{"compound": "M-phase (P21/c) HfO2 (011) film with 7 layers of metal ions and vacuum on both sides", "system": "adsorbate-free", "method": "one-shot HSE06 on r2SCAN+rVV10 orbitals and geometries", "remark": "this method missed its lab check; the k-mesh can miss a band edge", "IP (bulk VBM, higher-vacuum-level side) [eV]": 7.59, "IE from the bulk valence band edge (lower-E_vac face) [eV]": 7.10}
{"compound": "a free-standing (010) film of 6 cation layers cut from antipolar orthorhombic (Pbca) ZrO2", "system": "indexed on a 10.1 × 5.3 × 5.1 Å cell, at -1.5% biaxial strain, bare", "method": "one-shot HSE06 on r2SCAN+rVV10 orbitals and geometries", "remark": "this method missed its lab check; the k-mesh can miss a band edge", "ionisation energy from the bulk band edge (mean of both faces) [eV]": 8.99}
{"compound": "freestanding Hf0.5Zr0.5O2 membrane with (001) faces and 6 cation layers, derived from the polar oIII polymorph (Pca2_1)", "system": "P_s along c, interleaved Hf and Zr atomic layers, each surface carrying 1 H2O and the positive one donating 1 H⁺ to the negative one, counts per 26 Å² cell", "method": "r2SCAN+rVV10", "remark": "not checked against measurements; sensitive to the arrangement of H; the k-mesh can miss a band edge", "ionization energy at the positive polar face [eV]": 6.90, "E_vac − E_VBM at the negative polar surface [eV]": 5.81, "electron affinity (EA) on the face with positive polarisation charge [eV]": 2.68, "EA (negative polar face) [eV]": 1.59, "calculated energy gap (counting any surface states) [eV]": 4.22}